Calculated properties

interstitial H near the interface of amorphous SiO2 on amorphous InGaZnO4 (model 2), 3.5 Å into the amorphous InGaZnO4 from interface 2, bonded to 1 O at charge +1, bonded to 1 Ga + 1 In at charge -1
functional: DFT-HSE06
remark: one site in one model; a charge may be bound only by the small cell
total spin moment in charge state 0: 1 μB
length of the shortest bond formed by the H atom, with Ga, charge state 0: 1.692 Å
q<sub>IAO</sub>(H), charge state 0: -0.21 e
largest Hirshfeld atomic magnetic moment, on O, in charge state 0: 0.64 μB

gaseous CrO2Me2
functional: PBE0-D3(BJ)
d_Cr-O (central atom-ligand bond): 1.546 Å
d_Cr-C (central atom-ligand bond): 1.959 Å
partial charge on the central Cr from IAO population analysis: 1.39 e
q(Cr) of the central atom from Bader analysis: 1.90 e